Q: What does HSE06@PBE give for the trigonal Cd₂SeTe (112̄0) surface (space group P3m1, No. 156) (6.7 Å slab)?
A: The theoretical Eg (direct) is 2.441 eV.

Task: estimate the PBE0@PBE result for the tetragonal HfO₄Zr (110) surface (space group I4₁/a, No. 88) (7.1 Å slab).
Answer: theoretical Eg (direct) 6.374 eV

Task: estimate the r2SCAN+D4 result for a thin (110)-oriented layer of AlP (thickness t ≈ 8 Å).
Answer: theoretical Eg (direct) 2.112 eV

Q: What does PBE0@PBE give for tetragonal Si₂Sn (space group I4̄m2, No. 119)?
A: The theoretical Eg (direct) is 1.414 eV.